ZnMnO3 (space group R-3) | HSE06 | computed bandgap 3.45 eV